crystal	symmetry	case	theory	result
CdGeKTe4Tl	I222	-	r²SCAN+rVV10	electron effective mass for density of states calculations 0.86 m_e; electron effective density of states (Nc) at 300 K 2e+19 cm^-3; energy separation between the two lowest conduction bands 1.56 eV; hole mass 0.82 m_e; valence band DOS mass 2.8 m_e; effective density of states for holes at T = 300 K 1.2e+20 cm^-3
LaMgNiGe2	P4/nmm	-	r2SCAN meta-GGA	calculated E_gap 0.00 eV
As3Ca2Rh7Sc	I-4m2	-	r2SCAN meta-GGA	unscreened intraband plasma energy 3.27 eV; minimum unscreened plasma energy over polarizations 2.55 eV; ħω of the lowest plasmon 13.01 eV; plasmonic FOM (−Re ε/Im ε) at 633 nm 0.27; solar-weighted absorptance of an optically thick sample 39 %; daylight transmission at 10 nm thickness 27 %
Ir2Zn5	C2/c	-	r2SCAN meta-GGA	Ir 5d PDOS at E_F (states/eV/Ir atom) 0.25; Zn 3d PDOS at E_F (states/eV/Zn atom) 0.007
H2K4Se4	C2/m	-	r²SCAN+rVV10	effective electron mass at 19° to the c direction 0.44 m_e; electron m* (∥ b) 0.66 m_e; electron mass in a direction 19° away from the perpendicular to the b–c plane 3.6 m_e
Ga2Ru4ScZn	P4/mmm	-	r2SCAN meta-GGA	Sc 3d electron count per atom (filled states) 1.8; Sc 3d-band center vs. E_F (occupied states) -2.13 eV; Ru 4d electron count per atom (filled states) 7.5; Ru 4d-band center vs. E_F (occupied states) -1.96 eV; Zn 3d electron count per atom (filled states) 9.9; Zn 3d-band center vs. E_F (occupied states) -7.05 eV
CaCl5CsMn	C2/c	-	HSE06 hybrid DFT	calculated direct gap E_g^dir 5.71 eV
AlNScZr2	P4/mmm	-	r2SCAN meta-GGA	bulk elastic modulus 140 GPa
Ca7In3O2	Cmmm	-	r2SCAN meta-GGA	D(E_F) 0.29 per eV per atom
CoSi2Tm	Cmcm	-	r2SCAN meta-GGA	interband part of Im ε(ω) at a photon energy of 0.5 eV 43; interband part of Im ε(ω) at a photon energy of 0.75 eV 33; interband part of Im ε(ω) at a photon energy of 1 eV 21; interband part of Im ε(ω) at a photon energy of 1.25 eV 16; interband part of Im ε(ω) at a photon energy of 1.5 eV 15; interband part of Im ε(ω) at a photon energy of 2 eV 10
Hf6Zn7	R-3m	-	r2SCAN meta-GGA	logarithmic derivative of the magnetic moment with respect to volume 0.68; bulk modulus B 118 GPa
Ac3NSn	Pm-3m	-	r²SCAN+rVV10	average atomic basin volume of actinium from Bader analysis 28.7 Å^3; average atomic basin volume of tin from Bader analysis 47.4 Å^3; average atomic basin volume of nitrogen from Bader analysis 15.8 Å^3
LaNiRu2Ga4	R-3m	99Ru Mössbauer spectrum	r2SCAN meta-GGA	ruthenium isomer shift referenced to metallic ruthenium -0.43 mm/s; Ru quadrupole coupling constant 0.02 mm/s
InIrNiZr	F-43m	-	r2SCAN meta-GGA	nearest-neighbour Ni–In distance 2.78 angstrom; nearest-neighbour Zr–Ir distance 2.78 angstrom; nearest-neighbour Zr–Ni distance 2.78 angstrom
thiospinel CuIr2S4	-	-	r2SCAN meta-GGA	elastic stiffness constant C11 191 GPa; elastic stiffness constant C12 91.8 GPa; elastic stiffness constant C44 51.0 GPa
CrNb3O12Sr4	Im-3m	-	r²SCAN+U	logarithmic derivative of the magnetic moment with respect to volume 0.49; bulk modulus B 182 GPa